Calculated properties

thermal ALD of CuAl2 on Al-terminated θ-CuAl2(001) from Cu(P(CH3)3)(acac), then AlH(CH3)2, doses: 10 Pa for 2 s then 100 Pa for 10 s, with 5 s purges, acac: acetylacetonate by a mean-field microkinetic model on r2SCAN+rVV10//rev-vdW-DF2 (worse than guessing on published processes) (remark: this model missed its lab check; the precursor already loosens a ligand as it lands; the model has no sink for the precursor's carbon, so any that stays limits growth; saturation is unsure, as dense layers rebuild the surface; the cycles deposit an excess of the co-reactant's metal, off the film's composition, with solid Al2O3 favoured; the co-reactant alone keeps depositing its own metal; not yet steady) → net Cu deposition per ALD cycle at 100 °C 1.4 atoms/nm²
Cu on Cu(111) by thermal ALD, Cu(P(CH3)3)Cp/O2, doses: 10 Pa for 2 s then 100 Pa for 10 s, with 5 s purges by a mean-field microkinetic model on r2SCAN+rVV10//rev-vdW-DF2 (worse than guessing on published processes) (remark: this model missed its lab check; the growth of metal is probably false, as such processes give oxides; the precursor already loosens a ligand as it lands; the model has no sink for the precursor's carbon, so any that stays limits growth; saturation is unsure, as dense layers rebuild the surface; self-limited growth, with solid C favoured) → net Cu deposition per ALD cycle at 200 °C 2.6 atoms/nm²